transition-state theory on ωB97M-V//r²SCAN+rVV10 predicts that the reaction H2O → OH* + H* (dissociative adsorption) on GaAs(110) surface, no adsorbates or surface termination groups (surface cell area 1.35 nm²) (remark: r2SCAN+rVV10 missed its lab check on barriers) has a log10 of the rate of crossing the barrier in s⁻¹ (from the gas at 1 Torr, per free site, 200 °C) of -4.9, a log10 of the rate of crossing the barrier in s⁻¹ (from the gas at 1 Torr, per free site, 300 °C) of -3.6, a log10 of the rate of crossing the barrier in s⁻¹ (from the gas at 1 Torr, per free site, 400 °C) of -2.7, a log10 of the rate constant of crossing the barrier in s⁻¹ (from the adsorbed state, 100 °C) of -7.8, a log10 of the rate constant of crossing the barrier in s⁻¹ (from the adsorbed state, 200 °C) of -3.4 and a log10 of the rate constant of crossing the barrier in s⁻¹ (from the adsorbed state, 300 °C) of -0.6. optB86b-vdW gives an antiparallel bilayer of CdI2-type ZnCl2 on PtS2 midway between AbC AcB and AbC BaC stacking (sites lettered from the bottom, anions in capitals, strained to a common lattice) (remark: not checked against measurements) an energy relative to AbC AcB stacking of 13.03 meV per unit cell, an interlayer spacing between the facing atomic planes of 3.153 Å and an electrostatic potential step (vacuum above minus below) of 148.3 mV. harmonic transition-state theory on rev-vdW-DF2 predicts that decomposition of adsorbed Rh(CH<sub>3</sub>)(PF<sub>3</sub>)<sub>2</sub> to adsorbed Rh(PF<sub>3</sub>)<sub>2</sub> and adsorbed CH<sub>3</sub> on the Rh(100) surface (remark: this method missed its lab check on barriers; a ligand is bound by another atom than usual; the barrier may be far too high, as the path may not begin at the reactant's lowest pose) has a log10 of the backward rate constant in s⁻¹ (300 °C, per site at unit coverages) of 9.3. HSE06 predicts that oxygen vacancy with 2 incorporated fluorine atoms near the interface of monoclinic HfO<sub>2</sub>(001) on amorphous SiO<sub>2</sub> (z = 2.5 Å into m-HfO<sub>2</sub>, with z = 0 at interface 1) (remark: one site in one model; not checked against measurements) has a passivation reaction energy (negative if exothermic) exchanging atoms with F2 molecules (Fermi level at mid-gap of monoclinic HfO2) of -8.08 eV and a passivation reaction energy (negative if exothermic) from 2 HF, releasing H2 (Fermi level at mid-gap of monoclinic HfO2) of -2.27 eV.